First-principles data

We ran r²SCAN on In2GaPBi2 (I-4m2, No. 119) (+1.2% shear, axes [001] and [110]) and found that its density of states within about 0.2 eV of the Fermi energy is 0.040 states/eV per atom, its total energy per atom referenced to zero strain is 0.426 meV/atom and its shear stress τ is 0.352 GPa.

We ran MACE-MPA-0 (machine-learned potential) on GdPdSn (P-62m, No. 189) (fixed GdPdAl cell) and found that its second-order elastic constant C44 is 59.95 GPa, its ν (Hill average) is 0.348, its longitudinal sound speed in the polycrystalline material is 4.329 km s⁻¹, its transverse sound velocity v_t of the polycrystalline aggregate is 2.089 km s⁻¹ and its θ_D from the mean sound velocity is 254.5 K.

We ran PBEsol+SOC on ZrWCoSi2 (I-4m2, No. 119) and found that its density of states within about 0.2 eV of the Fermi energy is 0.880 states/eV per atom, its maximum local spin moment is 0.829 μB and its max. abs. orbital moment on a single atom is 0.032 μB.

We ran r2SCAN+rVV10 on HfTaS2Se2 (P-3m1, No. 164) and found that its incompressibility is 40 GPa.